DFT results

## bcc indium metal, substitutional Bi dopant (Bi$_{In}$), 1 in every 32 substituted
DFT-r2SCAN results
lattice constant a: 3.778 Å
mean distance from the doped site to its 8 nearest neighbours: 3.300 Å
change in volume per atom: 1.048 %

## tetragonal titanium(III) nitride [No. 139], C substitutional on N (C$_{N}$), +0.75% biaxial strain in the (001) plane, 1/16 doping
DFT-PBEsol results
lattice constant a: 2.997 Å
lattice constant c: 4.198 Å
mean distance from the doped site to its 6 nearest neighbours: 2.097 Å
change in volume per atom: 0.172 %